DFT results

| Compound | Symmetry | System | Functional | Remark | Substitution energy E_sub [eV] |
|---|---|---|---|---|---|
| Sn3Si5C3Ge5 | Pm | Sb substituting for Ge (site 1 of 5), 1 in 10 | DFT-PBEsol | - | 1.0 |
| δ-FeAl3Si2 | Pbcn, No. 60 | point defect Zn_{Fe}, 1 in 4 | PET-OMat-S (machine-learned potential) | - | 3.1 |
| Mg3Y3Cu2Zn | P31m | Fe substituting for Cu, 1 in 6 | MACE-MPA-0 (machine-learned potential) | - | 0.9 |
| palmierite-type Ba3Nb2O8 | - | point defect Si_{O} (2-fold site), 1 in 32 | hybrid DFT (HSE06) | - | 8.0 |
| Hf10In3Sb3 | P-62m | Ga substituting for In, 1 in 6 | DFT-PBEsol | - | -0.9 |
| HfZr4NbN6 | P3m1, No. 156 | point defect S_{N} (site 5 of 6), 1 in 18 | hybrid DFT (HSE06) | - | 1.8 |
| In2GaP3 | R3, No. 146 | point defect Si_{In} (site 2 of 2), 1 in 16 | DFT (LDA) | doubtful: it includes the strain energy of another functional's geometry | 0.7 |
| Cu2CdSnTe4 | I-42m, No. 121 | point defect Ga_{Cd}, 1 in 4 | MACE-MPA-0 (machine-learned potential) | - | 0.3 |
| pyrite PtN2 | - | point defect Lu_{Pt}, 1 in 8 | DFT (r2SCAN) | - | -2.1 |
| Ni2SiO4 spinel | - | point defect Li_{Si}, 1 in 4 | hybrid DFT (HSE06) | - | 7.7 |
| chalcopyrite AgInS2 | - | point defect Re_{In}, 1 in 8 | rev-vdW-DF2 | doubtful: it includes the strain energy of another functional's geometry | 2.8 |
| Hf2Zr2S5Te3 | - | point defect As_{S} (site 3 of 5) in a sheet, 1 in 15 | r2SCAN+rVV10 | doubtful | 2.4 |
| ZrTi2N3 | P-3m1, No. 164 | point defect P_{N} (site 2 of 4), 1 in 24 | DFT-PBEsol | - | 3.4 |
| In4AlPAs4 | I-4m2, No. 119 | point defect Sn_{In} (next to 2 As and 2 P), 1 in 12 | DFT (r2SCAN) | - | 1.4 |
| CrAg3S4 | I-42m, No. 121 | point defect Br_{S}, 1 in 16 | DFT-PBEsol | - | -0.2 |
| CaAl2O4 | P21/m, No. 11 | point defect Re_{Al} (site 1 of 2), 1 in 8 | MACE-MPA-0 (machine-learned potential) | - | 7.1 |
| Ga2AsSb | P3m1, No. 156 | point defect Ge_{Ga} (next to 4 Sb), 1 in 16 | DFT (r2SCAN) | doubtful | 1.1 |
| Rb2Sb2Al2O7 | P-3m1, No. 164 | point defect Cl_{O} (5-fold site), 1 in 14 | r2SCAN+D4 | doubtful: it includes the strain energy of another functional's geometry | 2.8 |
| LuSBr | Pmmn | P substituting for S, 1 in 8 | SevenNet-l3i5+D3(BJ) (machine-learned potential) | - | 2.8 |
| Co5NiAg2 | Cm, No. 8 | point defect In_{Ag} (next to 2 Ag and 11 Co), 1 in 6 | hybrid DFT (HSE06) | doubtful: it includes the strain energy of another functional's geometry | -0.9 |
| NaPt3O4 | Pm-3n | C substituting for O, 1 in 16 | MS-PBEl | doubtful: it includes the strain energy of another functional's geometry | 2.3 |
| InAlPSb | R3m, No. 160 | point defect Ge_{In} (next to 4 Sb), 1 in 8 | DFT (LDA) | doubtful: it includes the strain energy of another functional's geometry | 0.6 |
| TiRhP | P31m, No. 157 | point defect As_{P} (next to 6 Rh and 3 Ti), 1 in 9 | hybrid DFT (HSE06) | - | 0.8 |
| TiNi2ZnAl4 | I4/mmm, No. 139 | point defect Ta_{Ti}, 1 in 4 | vdW-DF3-opt1 | doubtful: it includes the strain energy of another functional's geometry | 0.4 |